Computed values

| Crystal | Method | Remark | Valence offset (film less substrate) [eV] | Conduction offset (film less substrate) [eV] |
|---|---|---|---|---|
| I-42d CdGeAs2 (110)/I-42d AgAlSe2 (110) heterojunction, lattice match 3 | HSE06 | this method missed its lab check | 1.08 | -0.78 |
| F-43m AlAs(110) on R-3 CrBr3(0001) | r2SCAN+rVV10 with HSE06 band edges | - | 1.77 | 0.75 |
| Pm-3m CsHgF3 (100)/Ia-3 In2O3 (100) heterojunction | r2SCAN+rVV10 with HSE06 band edges | - | 0.29 | 0.02 |
| F-43m ErNiSb (110)/F-43m BP (110) heterojunction | r2SCAN+rVV10 with HSE06 band edges | 4f levels left out | 0.43 | -1.13 |